Computed values

When monoclinic (P21/c) HfO2 with In on 6.25% of the cation sites and Ta on 6.25% of the cation sites (stress-free, one quasi-random Hf28In2Ta2O64 cell) is calculated with r²SCAN+rVV10, the density is 10.032 g/cm³ and the effective polar phonon frequency is 341 cm-1. We ran ωB97M-V//r²SCAN+rVV10 on the reaction N-H* + Si2H6 → N-SiH3* + SiH4 on a-Si₃N₄ slab terminated by NH₂ (4.3 nm⁻²) and NH (4.3 nm⁻²) (1.16 nm² surface unit cell) (remark: not checked against measurements; its edge-sharing tetrahedra may be unusually reactive; one patch of a glass that a learned potential made; the slab has a lower form) and found that its reaction energy (from the separated reactants to the adsorbed products) is -1.12 eV, its reaction energy (from the separated reactants to the separated products) is -0.85 eV and its desorption energy of the gaseous product is 0.27 eV. We ran ωB97M-V//r²SCAN+rVV10 on the reaction OH* + PhCOOH → C7H5O2* + H2O (PhCOOH = benzoic acid) on amorphous Al₂O₃ surface bearing 7.2 OH groups per nm² (1.11 nm² surface unit cell) (remark: r2SCAN+rVV10 missed its lab check on barriers; a lower path may exist; an unconfirmed saddle; one patch of a glass that a learned potential made; the slab has a lower form) and found that its transition-state energy (relative to the separated reactants) is -1.15 eV. We ran rev-vdW-DF2 on the elementary step SiHI* + * → SiH* + I* on TaSi₂(10-12) with Si termination (remark: this method missed its lab check) and found that its activation barrier from the adsorbed reactant is 0.48 eV. When a vacuum-separated HfO₂ (011) slab containing 8 cation layers and constructed from the monoclinic structure (space group P21/c) (adsorbate density 3 H₂O/37 Å² on each face) is calculated with one-shot HSE06 on r²SCAN+rVV10 orbitals and geometries (remark: not checked against measurements; sensitive to the arrangement of H; the k-mesh can miss a band edge), the ionisation energy (mean of both faces) is 6.67 eV, the electron affinity (mean of both faces) is 0.80 eV and the calculated band gap (counting any surface states) is 5.9 eV. We ran HSE06 on r²SCAN geometries on a Zn atom (bonded to 4 O; 3.74 Å from the defect) at an O vacancy holding two H (charge +2; as one H on metal and a hydroxyl; the missing O was bonded to 2 In, 1 Ga and 1 Zn; nearest metals Ga at 1.9 Å, Zn at 2.1 Å, In at 2.3 Å, In at 2.5 Å and Zn at 3.3 Å) in a-InGaZnO₄ (cooling rate 3 K/ps) (remark: such values missed their lab check; a learned potential made the glass) and found that its quadrupole coupling C_Q of ⁶⁷Zn is -11.9 MHz. We ran r²SCAN+rVV10 on SF₄(ads) on clean Co(0001) (undissociated, 1.19 molecules/nm²) (remark: at best metastable, as a reacted form is lower in r2SCAN+rVV10) and found that its shortest bond from adsorbate S to surface Co is 2.26 Å, its shortest bond from adsorbate F to surface Co is 2.09 Å and its largest change in S-F bond length on adsorption is 0.132 Å. We ran optB88-vdW//rev-vdW-DF2 on O2 adsorbed on Ru(0001) precovered with 1.3 dmbd per nm² (1.59 nm² cell, dmbd: 2,3-dimethylbutadiene) (remark: the same calculation in rev-vdW-DF2 missed its lab check on clean surfaces; an adsorbed state may be short-lived) and found that its adsorption energy (negative if bound) is -2.37 eV. We ran CCSD(T) with measured sublimation enthalpies on the reaction Rh(hfac)(CO)2(g) + 1/2 BH3(g) → Rh(s) + 1/2 BH2OC(CF3)(CHC(CF3)(O))(g) + 1/2 Hhfac(g) + 2 CO(g) (Hhfac: hexafluoroacetylacetone (enol), hfac: hexafluoroacetylacetonate) and found that its reaction enthalpy at 298 K is -0.24 eV. We ran DD-r²SCAN on the vacancy-hydrogen pair (V_As–Hᵢ) in aluminum arsenide (lowest-energy configuration for each charge state) (remark: not checked against measurements) and found that its relaxation volume (charge 0) is -16.7 Å³, its slope of the formation energy with tensile biaxial strain in the (001) plane (charge 0, minimum over orientations) is 3 meV/%, its slope of the formation energy with tensile biaxial strain in the (001) plane (charge 0, maximum over orientations) is 250 meV/%, its slope of the formation energy with tensile strain under uniaxial stress along [110] (charge 0, minimum over orientations) is 1 meV/% and its slope of the formation energy with tensile strain under uniaxial stress along [110] (charge 0, maximum over orientations) is 133 meV/%. When an isolated neutral C–Ge atom pair (lowest-energy electronic solution found, vs. two non-interacting atoms) is calculated with scalar-relativistic ωB97M-V (remark: not checked against measurements), the interaction energy (0.125 Å apart) is 9194.9 eV, the interaction energy (0.15 Å apart) is 6630.5 eV, the interaction energy (0.2 Å apart) is 3761.3 eV, the interaction energy (0.25 Å apart) is 2346.9 eV, the interaction energy (0.3 Å apart) is 1580.9 eV and the interaction energy (0.35 Å apart) is 1115.4 eV. We ran HSE on one added water molecule (whole or as two hydroxyls) in amorphous Ga-Zn oxide (Ga:Zn = 1:5) (Fermi level at the conduction band minimum, against water vapour) (remark: a learned potential made the glass; not checked against measurements, and a related check on crystals missed; without dispersion) and found that its standard deviation over sites beside voids of the formation energy (charge 0, as two hydroxyls) is 0.32 eV and its standard deviation over sites beside voids of the formation energy (charge 0, as a whole molecule) is 0.28 eV. When the reaction Ga* + 3 F* + NH3(g) → Ga vacancy + GaF3(NH3)(g) at a top Ga atom (originally bonded to 5 F) on fivefold site on the (01-12) surface of GaF₃ (surface unit cell of 2.01 nm²) is calculated with rev-vdW-DF2//r²SCAN+rVV10 (remark: not checked against measurements), the overall reaction energy per atom removed is 2.19 eV. When an O atom (bonded to 2 In, 1 Ga and 1 Zn at 1.83 to 2.40 Å) in amorphous 5:1:3 indium-gallium-zinc oxide (no defects, quench #1) is calculated with r²SCAN (remark: such values missed their lab check; a learned potential made the glass), the quadrupole coupling C_Q of ¹⁷O is 1.77 MHz and the field-gradient asymmetry η is 0.86. We ran HSE06 (partly with r²SCAN force constants) + T-matrix and Boltzmann transport on zirconium substituting for aluminum in zinc blende aluminium phosphide (q = +1, defect density 1×10²⁰ cm⁻³, without phonon-carrier scattering) (remark: the same calculation in r2SCAN missed its lab check on dopants that give free carriers; from a small supercell, whose images affect the defect strongly) and found that its mean phonon-defect scattering rate from the mass change alone (1 THz) is 0.22 ns⁻¹, its mean phonon-defect scattering rate from the mass change alone (1.5 THz) is 1.6 ns⁻¹, its mean phonon-defect scattering rate from the mass change alone (2 THz) is 8.6 ns⁻¹, its mean phonon-defect scattering rate from the mass change alone (3 THz) is 170 ns⁻¹, its mean phonon-defect scattering rate from the mass change alone (4 THz) is 72 ns⁻¹ and its mean phonon-defect scattering rate from the mass change alone (6 THz) is 47 ns⁻¹. We ran r²SCAN on the fcc Cu Σ17(410)[001] STGB with a solute O atom (solute coverage of one atom per 0.79 nm²) (remark: not checked against measurements) and found that its free-surface segregation energy from an interstitial site in bulk Cu (negative if bound) (solute at its most stable site on either fracture surface) is -2.22 eV.